BaTcBr6 (C2/m) by r2SCAN+rVV10 shifted to the HSE06 gap => refractive index extrapolated to infinite wavelength 2.26, high-frequency relative permittivity 5.13, real refractive index (589 nm) 2.50, static electronic birefringence 0.082, birefringence (λ = 589 nm) 0.068, E_onset (direct absorption, α = 1/μm) 2.50 eV
Rh2AuZn9 (P4/mmm) by r2SCAN meta-GGA => N(E_F) with SOC 0.28 per eV per atom
Rb3Ho2ErTe6 (C2/m) by r2SCAN+rVV10 (remark: 4f levels left out) => theoretical band gap 1.6 eV
SrMg5Si2 (Immm) by r2SCAN meta-GGA => density of electronic states at ε_F 0.27 per eV per atom